Simulation summary

Calculations on the point defect Cᵢ⁰ in TaWB₂ (R-3m) (28-atom simulation cell) with PBE yield a largest atomic shift in the host crystal of 0.386 angstrom.
Calculations on a neutral H interstitial in PdPTe (Cm) (24-atom cell) with LDA yield a largest atomic shift in the host crystal of 0.532 angstrom.
With PBE, we obtain for a neutral O interstitial in Mg2GeSiO6 (R3) (40-atom cell) a largest atomic shift in the host crystal of 0.832 angstrom.
With PBEsol, we obtain for a neutral Li interstitial in GeTiO4 (Cmmm) (24-atom cell) a largest atomic shift in the host crystal of 0.166 angstrom.
Calculations on the point defect Seᵢ⁰ in BaSe₃ (P-42₁m) (32-atom simulation cell) with r2SCAN yield a largest atomic shift in the host crystal of 0.625 angstrom.
Calculations on the point defect v_N⁰ (site 2 of 8) in Sn₃GeSi₂N₈ (Pm) (28-atom simulation cell) with PBEsol yield a largest atomic shift in the host crystal of 0.552 angstrom.
Calculations on the point defect Hᵢ⁰ in zinc blende GaP (32-atom simulation cell) with PBEsol yield a largest atomic shift in the host crystal of 0.480 angstrom.
With r2SCAN, we obtain for the point defect v_Li⁰ in LiGa (Fd-3m) (32-atom simulation cell) (remark: doubtful) a largest atomic shift in the host crystal of 0.349 angstrom.
Calculations on the point defect Nᵢ⁰ in In₅AlN₆ (P3m1) (36-atom simulation cell) with PBE yield a largest atomic shift in the host crystal of 0.726 angstrom.
With PBEsol, we obtain for a neutral N interstitial in ZrTiSi2 (Pmn21) (32-atom cell) a largest atomic shift in the host crystal of 0.152 angstrom.
Calculations on the point defect Tiᵢ⁰ in Ti (Fm-3m) (27-atom simulation cell) with r2SCAN yield a largest atomic shift in the host crystal of 0.310 angstrom.
With PBEsol, we obtain for the point defect Oᵢ⁰ in Sc₂InGaO₆ (R3) (40-atom simulation cell) a largest atomic shift in the host crystal of 0.700 angstrom.
With PBEsol, we obtain for the point defect v_Si⁰ in ZnSiN₂ (P3m1) (36-atom simulation cell) a largest atomic shift in the host crystal of 1.346 angstrom.
Calculations on the point defect Hᵢ⁰ in dhcp Al (48-atom simulation cell) with r2SCAN yield a largest atomic shift in the host crystal of 0.151 angstrom.
Calculations on the point defect Fᵢ⁰ in bct C (I4/mmm) (32-atom simulation cell) with LDA yield a largest atomic shift in the host crystal of 0.461 angstrom.
Calculations on the point defect Hᵢ⁰ in NbMoS₄ (P-6m2) (24-atom simulation cell) with PBE+D3(BJ) yield a largest atomic shift in the host crystal of 0.037 angstrom.
With PBE+D3(BJ), we obtain for the point defect Hᵢ⁰ in WMoSe₄ (P-6m2) (24-atom simulation cell) a largest atomic shift in the host crystal of 0.055 angstrom.
With PBEsol, we obtain for the point defect Liᵢ⁰ in ZrTi₃O₈ (Cm) (36-atom simulation cell) a largest atomic shift in the host crystal of 0.082 angstrom.
With PBE, we obtain for the point defect Cuᵢ⁰ in KTlI₂ (P4/mmm) (32-atom simulation cell) a largest atomic shift in the host crystal of 0.469 angstrom.
With PBEsol, we obtain for the point defect Alᵢ⁰ in MnZnAl₄Te₈ (P1) (28-atom simulation cell) a largest atomic shift in the host crystal of 0.371 angstrom.
With r2SCAN, we obtain for the point defect Hᵢ⁰ in SiO₂ (Fddd) (36-atom simulation cell) (remark: doubtful: the cells may differ in a second way, such as a distortion that only some of them made, so their differences needn't come from the stated change) a largest atomic shift in the host crystal of 0.317 angstrom.
With PBEsol, we obtain for the point defect Hᵢ⁰ in Ba₂TiTaO₆ (P4/mmm) (30-atom simulation cell) a largest atomic shift in the host crystal of 0.501 angstrom.
Calculations on the point defect Hᵢ⁰ in hexagonal diamond Si (36-atom simulation cell) with PBE yield a largest atomic shift in the host crystal of 0.431 angstrom.
With PBEsol, we obtain for the point defect Sᵢ⁰ in BaNa₂S₂ (P-3m1) (30-atom simulation cell) a largest atomic shift in the host crystal of 1.049 angstrom.